Computed values

## clean Ru(0001) surface, reaction [C4H10O3P]H* + HfCp(NMe2)3 → [C4H10O3P]Hf(C5H5)(NMe2)2* + HNMe2 (HfCp(NMe2)3 = (cyclopentadienyl)tris(dimethylamido)hafnium) at a full inhibitor layer of butylphosphonic acid (bound by BuPO3H2 → PC4H10O3* + ½ H2; 5.7 per nm²), at a gas pressure of 10 Pa, in a 1.57 nm² simulation cell
transition-state theory on rev-vdW-DF2//r2SCAN+rVV10 results
remark: not checked against measurements; from a constrained structure, not a true saddle; its electronic state is in doubt; the reference layer relaxed to a lower form; with estimated vibrations
Arrhenius activation energy of the reaction from the adsorbed state (250 °C): 6.41 eV
log10 of the rate constant of the reaction from the adsorbed state in s⁻¹ (250 °C): -53.4
log10 of the reaction probability per collision (250 °C): -67.1

## amorphous SiO2 with 4.1 OH/nm², reaction C3H9Si* + H2 → C3H10Si + H* at a full inhibitor layer of hexamethyldisilazane (bound by SiMe3(NHSiMe3) + H* → SiC3H9* + SiC3H11N; 2.8 per nm²), at a gas pressure of 10 Pa, in a 1.45 nm² simulation cell
transition-state theory on r2SCAN+rVV10 results
remark: this method missed its lab check on layers' densities and losses; one patch of a glass that a learned potential made; the slab has a lower form
Arrhenius activation energy of the reaction from the adsorbed state (250 °C): 2.45 eV
log10 of the prefactor of the reaction from the adsorbed state in s⁻¹ (250 °C): 9.2
log10 of the rate constant of the reaction from the adsorbed state in s⁻¹ (250 °C): -14.4
log10 of the reverse rate constant in s⁻¹ (250 °C): -2.9
log10 of the reaction probability per collision (250 °C): -26.3

## bare W(110), reaction Ru(tmm)(CO)3 → Ru(tmm)(CO)2* + CO* (Ru(tmm)(CO)3 = tricarbonyl(trimethylenemethane)ruthenium) at a full inhibitor layer of butanethiol (bound by BuSH → C4H9* + S* + ½ H2; 2.7 per nm²), less one molecule per cell,, 1.48 nm² cell, gas at 10 Pa
transition-state theory on rev-vdW-DF2//r2SCAN+rVV10 results
remark: not checked against measurements; an unconfirmed saddle; the inhibitors move aside, over an unknown barrier; with estimated vibrations
Arrhenius activation energy of the reaction from the adsorbed state (250 °C): 1.00 eV
log10 of the rate constant of the reaction from the adsorbed state in s⁻¹ (250 °C): 3.5
log10 of the reverse rate constant in s⁻¹ (250 °C): 5.9
log10 of the forward rate per site in s⁻¹, ignoring the reverse reaction (250 °C): 3.4

## bare Mo(110), reaction Ru(EtCp)2 → C14H17Ru* + H* (by C-H scission; Ru(EtCp)2 = bis(ethylcyclopentadienyl)ruthenium) at a full inhibitor layer of pyridine (bound by pyridine → C5H4N* + ½ H2; 4.6 per nm²), 1.54 nm² cell, gas at 10 Pa
transition-state theory on rev-vdW-DF2//r2SCAN+rVV10 results
remark: not checked against measurements; the inhibitors move aside, over an unknown barrier; with estimated vibrations
Arrhenius activation energy of the reaction from the adsorbed state (250 °C): 1.63 eV
log10 of the rate constant of the reaction from the adsorbed state in s⁻¹ (250 °C): -2.8
log10 of the reverse rate constant in s⁻¹ (250 °C): 9.1
log10 of the reaction probability per collision (250 °C): -15.7

## amorphous HfO2 with 6.7 OH per nm², reaction C4H12NOSi* + H2 → C4H13NOSi + H* at a full inhibitor layer of bis(dimethylamino)dimethylsilane (bound by SiMe2(NMe2)2 + H* → SiC4H12N* + C2H7N; 1.7 per nm²), 1.19 nm² cell, gas at 10 Pa
transition-state theory on r2SCAN+rVV10 results
remark: this method missed its lab check on layers' densities and losses; one patch of a glass that a learned potential made
Arrhenius activation energy of the reaction from the adsorbed state (250 °C): 1.46 eV
log10 of the prefactor of the reaction from the adsorbed state in s⁻¹ (250 °C): 8.8
log10 of the rate constant of the reaction from the adsorbed state in s⁻¹ (250 °C): -5.3
log10 of the reverse rate constant in s⁻¹ (250 °C): 8.1
Arrhenius activation energy of desorption of the gaseous product (250 °C): 1.51 eV
log10 of the prefactor of desorption of the gaseous product in s⁻¹ (250 °C): 19.3

## bare TiN(100), reaction [C6H5N]H* + MoCp2H2 → [C6H5N]MoH(C5H5)2* + H2 (MoCp2H2 = bis(cyclopentadienyl)dihydridomolybdenum) at a full inhibitor layer of aniline (bound by aniline → C6H6N* + ½ H2; 4.5 per nm²), less one molecule per cell,, 1.78 nm² cell, gas at 10 Pa
transition-state theory on r2SCAN+rVV10 results
remark: not checked against measurements; a higher saddle may lie on the way; a spectator ligand has slipped on or left its metal; an unconfirmed saddle; with estimated vibrations
Arrhenius activation energy of the reaction from the adsorbed state (250 °C): 3.59 eV
log10 of the prefactor of the reaction from the adsorbed state in s⁻¹ (250 °C): 12.3
log10 of the rate constant of the reaction from the adsorbed state in s⁻¹ (250 °C): -22.3
log10 of the reaction probability per collision (250 °C): -35.5

## amorphous Al2O3 with 7.2 OH per nm², reaction O-H* + MoCp2H2 → O-MoH2(C5H5)* + CpH (MoCp2H2 = bis(cyclopentadienyl)dihydridomolybdenum) at a full inhibitor layer of acetylacetone (enol) (bound by Hacac + OH* → C5H7O2* + H2O; 3.6 per nm²), 1.11 nm² cell, gas at 10 Pa
transition-state theory on HSE06-D3(BJ)//r2SCAN+rVV10 results
remark: not checked against measurements; from a constrained structure, not a true saddle; one patch of a glass that a learned potential made; the slab has a lower form; with estimated vibrations
Arrhenius activation energy of the reaction from the adsorbed state (250 °C): 5.00 eV
log10 of the rate constant of the reaction from the adsorbed state in s⁻¹ (250 °C): -35.9
log10 of the reaction probability per collision (250 °C): -47.6

## a-Si3N4 surface bearing 4.3 NH2 groups and 4.3 NH groups per nm², reaction RuO4 → RuO4* (in which the surface's Si-N bond parts) at a full inhibitor layer of CF3COOH (bound by CF3COOH + NH2* → C2O2F3* + NH3; 3.4 per nm²), less one molecule per cell,, at a gas pressure of 10 Pa, in a 1.16 nm² simulation cell
transition-state theory on HSE06-D3(BJ)//r2SCAN+rVV10 results
remark: not checked against measurements; a lower path may exist; a structure isn't fully relaxed; from a constrained structure, not a true saddle; its edge-sharing tetrahedra may be unusually reactive; one patch of a glass that a learned potential made; the slab has a lower form; with estimated vibrations
Arrhenius activation energy of the reaction from the adsorbed state (250 °C): 4.14 eV
log10 of the rate constant of the reaction from the adsorbed state in s⁻¹ (250 °C): -27.6
log10 of the reaction probability per collision (250 °C): -38.4